DFT results

Pt3Pd3Ge2Si (P-6), Ga substituting for Si, 16.7% Ga; r2SCAN; density of states within about 0.4 eV of the Fermi level 0.219 states/eV per atom